Relaxed structures from a DFT study of Cu on Si's site near the interface of pseudomorphic Si0.75Ge0.25 on Si(001)

They can include metastable forms and reference structures, such as a clean host or a free molecule. Learned potentials proposed many of the starting structures, and made any amorphous part.

A periodic cell (CuGe30Si209, charge +3), relaxed in r2SCAN:
240
Lattice="12.174 0 0 0 12.174 0 0 0 32.9198" pbc="T T T"
Si 7.915 0.595 0.681
Si 11.564 1.85 0.685
Si 3.04 3.029 0.708
Si 6.682 4.282 0.686
Ge 10.346 5.469 0.708
Si 1.831 6.679 0.704
Si 5.47 7.92 0.703
Ge 9.123 9.129 0.707
Ge 0.63 10.304 0.684
Si 4.27 11.561 0.71
Ge 0.01 0.023 2.079
Si 3.657 1.212 2.076
Ge 7.307 2.441 2.08
Si 10.967 3.63 2.102
Si 2.406 4.848 2.059
Si 6.103 6.106 2.054
Si 9.748 7.306 2.113
Si 1.227 8.478 2.1
Si 4.854 9.736 2.081
Si 8.469 10.975 2.08
Ge 4.252 5.489 3.436
Si 7.915 6.702 3.432
Si 1.863 0.6 3.458
Si 5.471 1.79 3.455
Si 9.165 3.019 3.469
Si 0.606 4.266 3.454
Si 11.582 7.885 3.467
Si 3.04 9.127 3.459
Si 6.671 10.346 3.453
Ge 10.308 11.56 3.483
Ge 8.53 4.87 4.846
Si 0.004 6.071 4.849
Si 3.61 7.314 4.836
Si 7.293 8.513 4.785
Si 10.967 9.704 4.817
Si 2.459 10.964 4.817
Si 6.086 12.169 4.834
Si 9.719 1.232 4.886
Ge 1.208 2.425 4.86
Ge 4.868 3.619 4.872
Si 7.891 0.627 6.216
Si 10.383 5.455 6.242
Si 1.822 6.675 6.22
Ge 5.483 7.874 6.198
Ge 9.135 9.076 6.197
Ge 0.612 10.357 6.213
Si 4.258 11.604 6.189
Si 11.538 1.81 6.26
Si 3.03 3.036 6.274
Si 6.712 4.24 6.254
Si 12.163 0.012 7.638
Si 3.651 1.209 7.611
Si 7.308 2.426 7.613
Si 10.955 3.639 7.624
Si 2.426 4.867 7.612
Si 6.082 6.044 7.614
Si 9.724 7.243 7.606
Si 1.201 8.494 7.574
Ge 4.878 9.779 7.589
Ge 8.537 10.966 7.617
Si 1.831 0.605 8.976
Si 5.481 1.831 8.96
Si 9.133 3.016 8.989
Si 0.611 4.254 8.988
Si 4.262 5.434 8.973
Si 7.907 6.642 8.969
Ge 11.551 7.912 8.999
Ge 3 9.15 8.985
Si 6.703 10.349 8.997
Si 10.374 11.564 9.033
Si 1.239 2.431 10.332
Si 4.871 3.624 10.349
Si 8.499 4.837 10.34
Ge 6.111 0.018 10.38
Si 9.728 1.209 10.376
Si 0.017 6.064 10.368
Ge 3.649 7.269 10.374
Ge 7.316 8.495 10.366
Si 10.949 9.746 10.419
Si 2.372 10.976 10.382
Ge 11.603 1.791 11.748
Si 3.047 3.025 11.713
Si 6.681 4.251 11.727
Ge 10.321 5.505 11.741
Si 7.946 0.631 11.791
Si 1.813 6.66 11.772
Si 5.475 7.871 11.777
Si 9.122 9.154 11.788
Si 0.608 10.321 11.783
Ge 4.222 11.572 11.77
Si 3.616 1.249 13.15
Si 7.332 2.475 13.125
Si 2.556 4.859 13.073
Si 6.004 6.028 13.108
Si 9.652 7.32 13.142
Si 1.233 8.489 13.133
Ge 11.009 3.671 13.174
Ge 4.867 9.697 13.188
Si 8.519 10.975 13.157
Si 0.014 12.126 13.166
Si 1.845 0.549 14.517
Ge 5.459 1.929 14.528
Si 9.12 3.095 14.537
Si 0.752 4.277 14.514
Cu 4.231 5.504 14.525
Si 7.812 6.694 14.527
Ge 11.528 7.925 14.516
Si 6.712 10.388 14.548
Si 10.353 11.558 14.519
Si 3.039 9.016 14.565
Si 6.071 0.029 15.923
Ge 9.724 1.233 15.903
Ge 1.252 2.41 15.912
Si 8.503 4.905 15.902
Ge 0.044 6.067 15.925
Si 7.289 8.543 15.906
Si 10.94 9.768 15.92
Si 2.445 10.9 15.903
Si 4.841 3.791 15.967
Si 3.709 7.213 15.985
Si 7.881 0.619 17.296
Si 11.565 1.841 17.305
Si 3.069 3.072 17.319
Si 6.7 4.305 17.3
Si 10.331 5.477 17.284
Si 1.864 6.711 17.336
Si 5.494 7.944 17.309
Si 9.123 9.138 17.273
Si 0.609 10.355 17.271
Si 4.252 11.569 17.266
Si 0.003 0.009 18.644
Si 9.741 7.317 18.639
Si 8.512 10.962 18.644
Si 3.665 1.217 18.654
Si 7.296 2.451 18.653
Si 10.948 3.666 18.654
Si 2.433 4.88 18.69
Si 6.099 6.119 18.675
Si 1.215 8.552 18.663
Si 4.869 9.77 18.665
Si 1.826 0.625 20.006
Si 5.481 1.842 20.018
Si 9.127 3.057 20.015
Si 0.595 4.274 20.026
Si 4.271 5.497 20.028
Si 7.931 6.717 20.024
Si 11.563 7.926 20.009
Si 3.046 9.152 20.017
Si 6.701 10.366 20.02
Si 10.347 11.575 19.999
Si 6.09 0.017 21.38
Si 9.737 1.225 21.368
Si 1.212 2.447 21.375
Si 4.87 3.667 21.382
Si 8.523 4.883 21.378
Si 12.167 6.107 21.378
Si 3.651 7.326 21.38
Si 7.305 8.54 21.381
Si 10.95 9.757 21.37
Si 2.434 10.979 21.377
Si 7.92 0.621 22.737
Si 11.562 1.836 22.733
Si 3.041 3.058 22.733
Si 6.7 4.273 22.738
Si 10.348 5.492 22.74
Si 1.824 6.713 22.734
Si 5.481 7.929 22.736
Si 9.133 9.148 22.738
Si 0.606 10.364 22.729
Si 4.264 11.582 22.735
Si 12.168 0.013 24.096
Si 3.648 1.235 24.095
Si 7.305 2.448 24.096
Si 10.954 3.664 24.096
Si 2.429 4.886 24.093
Si 6.085 6.101 24.095
Si 9.735 7.319 24.097
Si 1.212 8.54 24.093
Si 4.868 9.756 24.095
Si 8.52 10.972 24.102
Si 1.825 0.621 25.453
Si 5.479 1.835 25.452
Si 9.133 3.052 25.456
Si 0.609 4.272 25.454
Si 4.26 5.489 25.451
Si 7.913 6.705 25.455
Si 11.565 7.925 25.454
Si 3.043 9.144 25.451
Si 6.695 10.359 25.456
Si 10.349 11.576 25.459
Si 6.08 0.012 26.815
Si 9.735 1.23 26.82
Si 1.214 2.449 26.815
Si 4.866 3.664 26.81
Si 8.516 4.879 26.815
Si 12.169 6.099 26.814
Si 3.647 7.317 26.808
Si 7.301 8.532 26.814
Si 10.953 9.751 26.817
Si 2.431 10.971 26.812
Si 7.909 0.615 28.173
Si 11.568 1.835 28.176
Si 3.046 3.051 28.171
Si 6.693 4.264 28.172
Si 10.346 5.481 28.172
Si 1.828 6.704 28.169
Si 5.478 7.916 28.166
Si 9.129 9.138 28.174
Si 0.611 10.355 28.171
Si 4.258 11.573 28.174
Si 0.002 0.01 29.531
Si 3.648 1.229 29.535
Si 7.294 2.44 29.535
Si 10.953 3.662 29.539
Si 2.433 4.88 29.528
Si 6.074 6.091 29.529
Si 9.729 7.309 29.528
Si 1.217 8.531 29.53
Si 4.867 9.742 29.524
Si 8.516 10.966 29.534
Si 1.829 0.611 30.893
Si 5.474 1.828 30.9
Si 9.125 3.041 30.891
Si 0.618 4.265 30.889
Si 4.257 5.48 30.896
Si 7.904 6.696 30.883
Si 11.565 7.907 30.877
Si 3.054 9.125 30.887
Si 6.691 10.35 30.887
Si 10.351 11.574 30.884
Si 8.492 4.869 32.237
Si 0.016 6.098 32.244
Si 7.271 8.517 32.24
Si 10.95 9.738 32.218
Si 2.47 10.963 32.237
Si 6.082 0 32.256
Si 9.738 1.221 32.257
Si 1.218 2.441 32.253
Si 4.854 3.656 32.263
Si 3.646 7.305 32.263

A periodic cell (CuGe30Si209, charge -1), relaxed in r2SCAN:
240
Lattice="12.174 0 0 0 12.174 0 0 0 32.9198" pbc="T T T"
Si 7.902 0.594 0.692
Si 11.55 1.849 0.701
Si 3.026 3.03 0.716
Si 6.667 4.279 0.695
Ge 10.33 5.466 0.72
Si 1.818 6.68 0.715
Si 5.459 7.92 0.709
Ge 9.111 9.129 0.718
Ge 0.616 10.306 0.698
Si 4.254 11.563 0.717
Ge 12.167 0.02 2.096
Si 3.642 1.212 2.085
Ge 7.289 2.434 2.09
Si 10.948 3.624 2.116
Si 2.388 4.845 2.069
Si 6.086 6.1 2.058
Si 9.728 7.297 2.122
Si 1.211 8.474 2.112
Si 4.836 9.733 2.084
Si 8.456 10.971 2.09
Ge 4.23 5.491 3.444
Si 7.886 6.7 3.442
Si 1.845 0.608 3.471
Si 5.448 1.788 3.472
Si 9.137 3.02 3.486
Si 0.582 4.268 3.468
Si 11.557 7.881 3.473
Si 3.022 9.129 3.467
Si 6.648 10.347 3.455
Ge 10.284 11.562 3.504
Si 3.587 7.313 4.846
Si 7.254 8.509 4.784
Si 10.942 9.691 4.822
Si 2.45 10.97 4.821
Si 6.066 12.161 4.845
Si 9.684 1.232 4.906
Ge 1.183 2.427 4.877
Ge 4.844 3.62 4.882
Ge 8.5 4.868 4.861
Si 12.15 6.069 4.863
Si 7.85 0.63 6.245
Si 1.798 6.672 6.228
Ge 5.448 7.878 6.216
Ge 9.087 9.079 6.185
Ge 0.598 10.349 6.196
Si 4.246 11.591 6.21
Si 11.5 1.818 6.274
Si 3.006 3.038 6.288
Si 6.674 4.247 6.276
Si 10.347 5.461 6.255
Si 3.646 1.207 7.612
Si 7.255 2.434 7.641
Si 10.915 3.645 7.644
Si 2.4 4.865 7.628
Si 6.042 6.048 7.638
Si 9.658 7.254 7.599
Si 1.191 8.499 7.573
Ge 4.847 9.763 7.631
Ge 8.495 10.952 7.626
Si 12.134 12.167 7.611
Si 1.813 0.561 8.924
Ge 11.493 7.959 8.933
Si 5.43 1.856 9.021
Si 9.076 3.036 9.011
Si 0.578 4.255 8.996
Si 4.226 5.428 9.008
Si 7.86 6.652 8.988
Ge 2.974 9.096 9.038
Si 6.677 10.331 9.038
Si 10.343 11.561 9.01
Si 9.695 1.198 10.345
Si 1.229 2.365 10.267
Si 12.113 6.131 10.288
Ge 6.098 0.024 10.397
Si 4.809 3.652 10.439
Si 8.398 4.841 10.373
Ge 7.25 8.471 10.432
Si 10.92 9.762 10.41
Si 2.361 10.967 10.373
Ge 3.616 7.211 10.469
Ge 11.584 1.76 11.674
Si 2.93 3.009 11.743
Ge 10.275 5.532 11.668
Si 7.949 0.628 11.797
Si 6.621 4.291 11.835
Si 1.671 6.651 11.768
Si 9.114 9.143 11.79
Si 0.587 10.339 11.768
Ge 4.202 11.568 11.771
Si 5.453 7.788 11.89
Si 1.583 4.586 12.88
Ge 11.266 3.765 13.008
Si 7.439 2.495 13.13
Si 9.665 7.309 13.147
Si 1.211 8.525 13.128
Si 3.652 1.254 13.152
Ge 4.855 9.698 13.194
Si 8.536 10.969 13.164
Si 0.033 12.158 13.157
Si 5.88 5.978 13.35
Si 1.852 0.644 14.529
Ge 5.568 1.809 14.527
Si 9.328 3.149 14.483
Si 7.848 6.661 14.51
Ge 11.545 7.919 14.518
Si 10.381 11.56 14.517
Si 2.979 9.154 14.57
Si 6.736 10.325 14.551
Cu 4.038 5.405 14.704
Si 1.856 4.679 15.139
Ge 9.797 1.263 15.885
Si 4.842 3.621 15.875
Si 8.578 4.889 15.883
Si 3.561 7.315 15.869
Si 7.315 8.489 15.899
Si 10.959 9.766 15.924
Si 2.426 11.001 15.905
Si 6.127 12.127 15.916
Ge 1.371 2.481 15.988
Ge 0.138 6.131 15.998
Si 6.705 4.255 17.203
Si 5.447 7.888 17.211
Si 7.931 0.617 17.273
Si 11.626 1.886 17.302
Si 10.392 5.468 17.278
Si 9.135 9.13 17.267
Si 0.618 10.381 17.287
Si 4.279 11.553 17.274
Si 3.207 2.962 17.419
Si 1.89 6.843 17.433
Si 0.031 0.034 18.646
Si 7.318 2.451 18.616
Si 2.496 4.883 18.649
Si 6.109 6.082 18.588
Si 9.78 7.313 18.627
Si 4.885 9.715 18.615
Si 8.546 10.963 18.634
Si 3.726 1.144 18.745
Si 10.983 3.674 18.671
Si 1.228 8.623 18.748
Si 1.85 0.595 20.043
Si 5.547 1.813 20.046
Si 9.141 3.048 19.998
Si 0.657 4.281 20.006
Si 4.311 5.485 20.008
Si 7.931 6.699 19.968
Si 11.567 7.941 20.035
Si 3.087 9.175 20.05
Si 6.71 10.349 19.985
Si 10.371 11.58 19.999
Si 7.325 8.523 21.347
Si 9.754 1.225 21.366
Si 1.242 2.446 21.371
Si 4.903 3.655 21.373
Si 8.535 4.88 21.351
Si 0.025 6.1 21.369
Si 3.683 7.312 21.368
Si 10.96 9.76 21.386
Si 2.464 10.971 21.422
Si 6.135 12.161 21.39
Si 7.948 0.602 22.747
Si 11.584 1.833 22.725
Si 3.069 3.052 22.73
Si 6.722 4.268 22.732
Si 10.364 5.482 22.718
Si 1.851 6.705 22.729
Si 5.504 7.922 22.726
Si 9.134 9.14 22.734
Si 0.621 10.347 22.748
Si 4.295 11.586 22.755
Si 0.012 0.007 24.095
Si 3.673 1.234 24.104
Si 7.323 2.437 24.092
Si 10.967 3.657 24.087
Si 2.45 4.875 24.089
Si 6.105 6.093 24.09
Si 9.752 7.306 24.084
Si 1.23 8.52 24.1
Si 4.89 9.743 24.096
Si 8.538 10.955 24.112
Si 0.62 4.266 25.447
Si 4.275 5.484 25.449
Si 1.839 0.617 25.453
Si 5.497 1.837 25.459
Si 9.145 3.044 25.454
Si 7.929 6.698 25.452
Si 11.573 7.91 25.454
Si 3.058 9.135 25.452
Si 6.706 10.351 25.464
Si 10.365 11.566 25.464
Si 6.09 0.004 26.819
Si 9.746 1.219 26.82
Si 1.223 2.441 26.813
Si 4.878 3.659 26.815
Si 8.527 4.867 26.814
Si 0.003 6.085 26.816
Si 3.659 7.306 26.81
Si 7.315 8.52 26.816
Si 10.967 9.736 26.818
Si 2.442 10.961 26.812
Si 7.914 0.609 28.177
Si 11.572 1.83 28.178
Si 3.05 3.048 28.173
Si 6.699 4.262 28.178
Si 10.35 5.473 28.176
Si 1.831 6.698 28.171
Si 5.484 7.91 28.17
Si 9.137 9.132 28.178
Si 0.618 10.348 28.174
Si 4.261 11.569 28.178
Si 0.003 -0.001 29.533
Si 3.648 1.221 29.538
Si 7.296 2.431 29.539
Si 10.954 3.651 29.545
Si 2.434 4.872 29.533
Si 6.079 6.084 29.535
Si 9.733 7.298 29.533
Si 1.221 8.521 29.535
Si 4.87 9.734 29.527
Si 8.52 10.958 29.538
Si 1.822 0.609 30.899
Si 5.469 1.826 30.906
Si 9.12 3.036 30.898
Si 0.612 4.263 30.898
Si 4.252 5.478 30.902
Si 7.9 6.694 30.891
Si 11.561 7.905 30.884
Si 3.05 9.123 30.895
Si 6.687 10.347 30.893
Si 10.348 11.571 30.892
Si 8.484 4.859 32.244
Si 7.267 8.511 32.247
Si 10.944 9.73 32.227
Si 2.46 10.958 32.245
Si 9.732 1.214 32.266
Si 1.209 2.434 32.262
Si 4.846 3.65 32.268
Si 0.008 6.092 32.253
Si 3.64 7.3 32.271
Si 6.075 12.167 32.263

A periodic cell (CuGe30Si209, charge -1), relaxed in r2SCAN:
240
Lattice="12.174 0 0 0 12.174 0 0 0 32.9198" pbc="T T T"
Si 7.925 0.602 0.694
Si 11.57 1.86 0.696
Si 3.045 3.037 0.712
Si 6.689 4.291 0.695
Ge 10.354 5.485 0.72
Si 1.839 6.691 0.714
Si 5.478 7.927 0.712
Ge 9.13 9.139 0.722
Ge 0.637 10.314 0.696
Si 4.28 11.566 0.717
Ge 0.025 0.034 2.089
Si 3.676 1.22 2.076
Ge 7.326 2.45 2.086
Si 10.988 3.646 2.106
Si 2.424 4.858 2.063
Si 6.122 6.113 2.063
Si 9.768 7.318 2.13
Si 1.248 8.49 2.114
Si 4.871 9.741 2.092
Si 8.489 10.984 2.096
Ge 4.265 5.502 3.443
Si 7.929 6.717 3.446
Si 1.882 0.617 3.46
Si 5.484 1.804 3.46
Si 9.184 3.045 3.473
Si 0.625 4.285 3.463
Si 11.603 7.905 3.485
Si 3.057 9.146 3.476
Si 6.686 10.355 3.465
Ge 10.327 11.574 3.504
Si 6.099 0.008 4.835
Si 3.635 7.326 4.846
Si 7.32 8.525 4.8
Si 11.007 9.722 4.844
Si 2.483 10.992 4.828
Si 9.75 1.264 4.883
Ge 1.25 2.443 4.861
Ge 4.894 3.632 4.878
Ge 8.558 4.887 4.861
Si 0.035 6.088 4.863
Si 7.907 0.662 6.192
Si 1.853 6.689 6.238
Ge 5.5 7.898 6.21
Ge 9.168 9.088 6.209
Ge 0.657 10.377 6.246
Si 4.27 11.643 6.208
Si 11.581 1.83 6.251
Si 3.062 3.058 6.291
Si 6.729 4.264 6.264
Si 10.415 5.471 6.255
Si 7.319 2.439 7.608
Si 11.022 3.647 7.619
Si 2.47 4.884 7.635
Si 6.106 6.067 7.627
Si 9.766 7.256 7.626
Si 1.258 8.503 7.606
Ge 4.881 9.806 7.587
Ge 8.578 11.016 7.577
Si 0.042 0.054 7.651
Si 3.688 1.251 7.653
Si 9.183 2.989 8.927
Si 6.723 10.435 8.923
Si 1.864 0.654 9.028
Si 5.507 1.905 9.021
Si 0.663 4.26 9.01
Si 4.297 5.464 9.009
Si 7.937 6.662 8.966
Ge 11.607 7.907 9.019
Ge 3.053 9.137 9.046
Si 10.407 11.592 9.006
Si 8.572 4.792 10.254
Ge 7.322 8.601 10.263
Ge 6.129 0.047 10.376
Si 9.762 1.212 10.368
Si 1.315 2.486 10.418
Si 4.918 3.709 10.446
Si 0.129 6.073 10.4
Si 10.983 9.778 10.382
Si 2.393 10.987 10.393
Ge 3.72 7.258 10.476
Ge 10.377 5.473 11.648
Si 6.834 4.299 11.74
Si 9.129 9.195 11.688
Si 7.968 0.629 11.786
Ge 11.61 1.816 11.761
Si 5.619 7.921 11.785
Si 0.603 10.341 11.778
Ge 4.235 11.588 11.77
Si 3.094 3.14 11.853
Si 1.879 6.635 11.886
Si 7.015 6.372 12.883
Si 9.408 7.233 12.914
Si 7.345 2.455 13.129
Si 1.114 8.483 13.132
Si 8.498 10.941 13.146
Si 3.632 1.254 13.159
Ge 10.982 3.689 13.191
Ge 4.827 9.696 13.187
Si 12.171 12.135 13.174
Si 2.67 4.946 13.354
Ge 11.299 7.857 14.447
Si 1.816 0.607 14.52
Ge 5.513 1.775 14.542
Si 0.704 4.302 14.51
Si 10.317 11.543 14.515
Si 9.09 3.093 14.553
Si 2.918 9.127 14.556
Si 6.697 10.281 14.561
Cu 4.51 5.571 14.708
Si 6.724 6.277 15.15
Ge 9.697 1.218 15.91
Ge 1.218 2.45 15.915
Si 4.963 3.661 15.87
Ge 12.115 6.07 15.909
Si 3.669 7.358 15.86
Si 10.854 9.721 15.896
Si 2.382 10.969 15.896
Si 6.084 12.089 15.928
Si 8.373 4.807 16.001
Si 7.153 8.457 15.984
Si 3.107 3.084 17.239
Si 1.843 6.721 17.233
Si 0.545 10.33 17.242
Si 7.862 0.566 17.317
Si 11.543 1.825 17.303
Si 10.248 5.459 17.283
Si 9.048 9.069 17.27
Si 4.218 11.552 17.275
Si 6.655 4.12 17.417
Si 5.339 8.004 17.384
Si 3.639 1.233 18.615
Si 10.902 3.643 18.647
Si 2.417 4.882 18.606
Si 6.028 6.079 18.633
Si 1.192 8.521 18.618
Si 8.477 10.908 18.648
Si 12.135 12.152 18.634
Si 9.697 7.283 18.657
Si 4.795 9.798 18.743
Si 7.282 2.34 18.758
Si 1.803 0.604 19.978
Si 9.119 3.009 20.05
Si 0.585 4.262 19.972
Si 4.22 5.477 20.01
Si 7.857 6.681 20.003
Si 11.543 7.903 19.989
Si 2.97 9.146 20.044
Si 6.662 10.357 20.049
Si 10.312 11.539 20.002
Si 5.428 1.779 20.058
Si 1.189 2.431 21.342
Si 9.728 1.186 21.391
Si 4.834 3.646 21.372
Si 8.489 4.859 21.369
Si 12.154 6.079 21.353
Si 3.614 7.304 21.373
Si 7.271 8.508 21.378
Si 10.932 9.723 21.366
Si 2.387 10.972 21.389
Si 6.056 12.158 21.426
Si 11.556 1.813 22.732
Si 3.009 3.035 22.724
Si 6.666 4.252 22.732
Si 10.326 5.473 22.718
Si 1.795 6.689 22.732
Si 5.444 7.905 22.735
Si 9.105 9.119 22.73
Si 0.569 10.351 22.742
Si 7.896 0.604 22.754
Si 4.223 11.547 22.757
Si 12.153 -0.001 24.109
Si 3.626 1.216 24.096
Si 7.287 2.435 24.101
Si 10.939 3.647 24.083
Si 2.409 4.862 24.09
Si 6.064 6.08 24.092
Si 9.724 7.296 24.089
Si 1.194 8.519 24.092
Si 4.843 9.724 24.107
Si 8.505 10.946 24.1
Si 4.24 5.47 25.45
Si 7.897 6.689 25.449
Si 1.81 0.605 25.463
Si 5.459 1.822 25.453
Si 9.117 3.043 25.454
Si 0.588 4.257 25.452
Si 11.546 7.91 25.454
Si 3.019 9.12 25.461
Si 6.677 10.34 25.457
Si 10.328 11.564 25.464
Si 9.725 1.22 26.821
Si 1.204 2.436 26.818
Si 4.857 3.648 26.813
Si 8.51 4.867 26.815
Si 12.161 6.085 26.815
Si 3.637 7.296 26.814
Si 7.296 8.515 26.813
Si 10.947 9.737 26.818
Si 2.425 10.954 26.818
Si 6.073 12.171 26.814
Si 7.898 0.609 28.177
Si 11.556 1.829 28.181
Si 3.035 3.043 28.176
Si 6.684 4.256 28.174
Si 10.336 5.475 28.176
Si 1.816 6.693 28.176
Si 5.47 7.905 28.168
Si 9.121 9.13 28.176
Si 0.602 10.347 28.176
Si 4.252 11.563 28.178
Si 0.002 0.002 29.535
Si 3.65 1.22 29.539
Si 7.295 2.434 29.54
Si 10.952 3.656 29.545
Si 2.433 4.872 29.536
Si 6.077 6.084 29.533
Si 9.732 7.303 29.533
Si 1.219 8.524 29.535
Si 4.872 9.733 29.528
Si 8.519 10.96 29.536
Si 1.828 0.61 30.899
Si 5.474 1.828 30.908
Si 9.123 3.042 30.899
Si 0.614 4.267 30.898
Si 4.256 5.481 30.902
Si 7.903 6.698 30.89
Si 11.564 7.911 30.884
Si 3.055 9.126 30.893
Si 6.693 10.349 30.893
Si 10.351 11.574 30.892
Si 8.502 4.871 32.246
Si 7.283 8.518 32.25
Si 10.959 9.739 32.228
Si 2.479 10.962 32.245
Si 9.748 1.222 32.264
Si 1.225 2.441 32.259
Si 4.863 3.657 32.269
Si 0.026 6.104 32.251
Si 3.657 7.307 32.271
Si 6.095 12.172 32.263
